r2SCAN ΔSCF gives the (V_N–Sc_Ga) defect complex in wurtzite gallium nitride (P6₃mc) (charge +1, atom: Sc with 3 N at 2.04 to 2.06 Å, part of the defect) (remark: such values missed their lab check, which had only other elements) a core-level Sc 2p binding-energy shift (relative to Sc on Ga's site at charge 0) of 0.84 eV, an initial-state part of the Sc 2p shift (relative to Sc on Ga's site at charge 0) of 1.23 eV and a final-state (screening) part of the Sc 2p shift (relative to Sc on Ga's site at charge 0) of -0.39 eV.